Calculated properties

[HSE06] α-quartz silica (No. 154), Fe_Si, charge +1, spin 3/2, about C2 symmetry, nucleus: O with 2 Si at 1.60 to 1.63 Å, 3.5 Å from the atom with the most spin, mean of 2 alike: smallest-magnitude principal value of the ¹⁷O hyperfine tensor = -0.56 MHz, ¹⁷O principal hyperfine coupling constant (middle by magnitude) = -0.79 MHz, principal component of A(¹⁷O) with the largest absolute value = -1.77 MHz, A_iso^core(¹⁷O) = 0.11 MHz